compound  space group  system  functional  remark  γ<sub>surf</sub> [J m-2]  experimental value
TiO<sub>2</sub> (titanium dioxide)  Pnma, No. 62  (001)-oriented surface, 9.0 Å thick film  rigid-ion Morse (force field)  doubtful  0.8  TiO2 (rutile, P42/mnm): mean surface energy 2.2 J/m² (calorimetry)
chalcopyrite silver indium selenide  I-42d, No. 122  (110)-oriented surface, 10.9 Å thick film  PET-MAD-S 1.6+D3(BJ) (machine-learned potential)  -  0.5  -
SnPb<sub>2</sub>SeTe<sub>2</sub>  P-3m1, No. 164  (11-20)-oriented surface, 6.6 Å thick film  r²SCAN  -  0.5  -
MoP  P63/mmc  (10-10) surface, 11.0 Å film  PBE  doubtful: it includes the strain energy of another functional's geometry  1.4  -